Simulation summary

With transition-state theory on rev-vdW-DF2//r2SCAN+rVV10, we obtain for the reaction iPrOH → OiPr* + H* (by O-H scission; iPrOH = isopropanol) on amorphous Al2O3 with 7.2 OH per nm² (1.11 nm² cell, gas at 10 Pa) (remark: this method missed its lab check on sticking probabilities; one patch of a glass that a learned potential made; the slab has a lower form; with estimated vibrations) a log10 of the first-order rate constant for reaction of the adsorbed species, in s⁻¹, at 250 °C of 7.9.